Calculated properties

With DFT (r2SCAN), we obtain for LiSiB6 (Cmce) a shear modulus G of 150 GPa, an E of 347 GPa, a Poisson's ratio (μ) of 0.16, a density of 2.35 g/cm3, a bulk modulus −V(∂P/∂V) of 168 GPa and a universal anisotropy index A^U of 0.23.

Calculations on C13H7Cl3O3 (P-1) with r2SCAN+rVV10 yield a shear modulus G of 6.7 GPa, an E of 17.2 GPa, a Poisson's ratio (μ) of 0.29, a density of 1.78 g/cm3, a bulk modulus −V(∂P/∂V) of 12.3 GPa and a universal anisotropy index A^U of 3.6.

With DFT (r2SCAN), we obtain for Al20Cr2Ca (Fd-3m) a shear modulus G of 54.4 GPa, an E of 135 GPa, a Poisson's ratio (μ) of 0.24, a density of 3.05 g/cm3, a bulk modulus −V(∂P/∂V) of 87.6 GPa and a universal anisotropy index A^U of 0.05.

Calculations on Al4ScCa (F-43m) with DFT (r2SCAN) yield a shear modulus G of 56.4 GPa, an E of 136 GPa, a Poisson's ratio (μ) of 0.20, a density of 2.74 g/cm3, a bulk modulus −V(∂P/∂V) of 76.2 GPa and a universal anisotropy index A^U of 0.01.

With DFT (r2SCAN), we obtain for Ga3RhCo2 (P4/mmm) a shear modulus G of 91.9 GPa, an E of 238 GPa, a Poisson's ratio (μ) of 0.30, a density of 9.68 g/cm3, a bulk modulus −V(∂P/∂V) of 194 GPa and a universal anisotropy index A^U of 0.24.

With DFT (r2SCAN), we obtain for CaPdZnSi2 (I-4m2) a shear modulus G of 54.0 GPa, an E of 137 GPa, a Poisson's ratio (μ) of 0.27, a density of 5.14 g/cm3, a bulk modulus −V(∂P/∂V) of 99.5 GPa and a universal anisotropy index A^U of 0.19.

Calculations on Al2IrCa (Pnma) with DFT (r2SCAN) yield a shear modulus G of 49.3 GPa, an E of 128 GPa, a Poisson's ratio (μ) of 0.30, a density of 6.26 g/cm3, a bulk modulus −V(∂P/∂V) of 103 GPa and a universal anisotropy index A^U of 0.70.

With r2SCAN+U, we obtain for MnZnMgO4 (Imma) a shear modulus G of 80.4 GPa, an E of 208 GPa, a Poisson's ratio (μ) of 0.29, a density of 4.85 g/cm3, a bulk modulus −V(∂P/∂V) of 168 GPa and a universal anisotropy index A^U of 0.57.

Calculations on PtPdRhSc (Pmmm) with DFT (r2SCAN) yield a shear modulus G of 84.0 GPa, an E of 220 GPa, a Poisson's ratio (μ) of 0.31, a density of 12.1 g/cm3, a bulk modulus −V(∂P/∂V) of 193 GPa and a universal anisotropy index A^U of 0.52.

With DFT (r2SCAN), we obtain for AlAuDy (Pnma) a shear modulus G of 49.9 GPa, an E of 129 GPa, a Poisson's ratio (μ) of 0.29, a density of 10.4 g/cm3, a bulk modulus −V(∂P/∂V) of 104 GPa and a universal anisotropy index A^U of 0.26.

Calculations on AgMg6La2 (C2/m) with DFT (r2SCAN) yield a shear modulus G of 22.0 GPa, an E of 55.8 GPa, a Poisson's ratio (μ) of 0.27, a density of 3.77 g/cm3, a bulk modulus −V(∂P/∂V) of 40.6 GPa and a universal anisotropy index A^U of 1.1.

With r2SCAN+U, we obtain for ScMnF7 (P2_1) a shear modulus G of 40.4 GPa, an E of 95.8 GPa, a Poisson's ratio (μ) of 0.18, a density of 3.59 g/cm3, a bulk modulus −V(∂P/∂V) of 47.9 GPa and a universal anisotropy index A^U of 2.1.

With DFT (r2SCAN), we obtain for PtRu2 (I4/mmm) a shear modulus G of 178 GPa, an E of 446 GPa, a Poisson's ratio (μ) of 0.26, a density of 15.6 g/cm3, a bulk modulus −V(∂P/∂V) of 306 GPa and a universal anisotropy index A^U of 0.23.

Calculations on Al9Ru2Y3 (Immm) with DFT (r2SCAN) yield a shear modulus G of 72.6 GPa, an E of 177 GPa, a Poisson's ratio (μ) of 0.22, a density of 4.63 g/cm3, a bulk modulus −V(∂P/∂V) of 104 GPa and a universal anisotropy index A^U of 0.15.

With r2SCAN+U, we obtain for sarcopside-type nickel orthophosphate a shear modulus G of 63.3 GPa, an E of 160 GPa, a Poisson's ratio (μ) of 0.26, a density of 4.38 g/cm3, a bulk modulus −V(∂P/∂V) of 109 GPa and a universal anisotropy index A^U of 0.40.

With r2SCAN+U, we obtain for Ni3Sb4O6F6 (I-43m) a shear modulus G of 36.7 GPa, an E of 96.0 GPa, a Poisson's ratio (μ) of 0.31, a density of 5.45 g/cm3, a bulk modulus −V(∂P/∂V) of 84.0 GPa and a universal anisotropy index A^U of 0.12. Experiment gives it a density of 5.501 g/cm³ (cubic, X-ray density).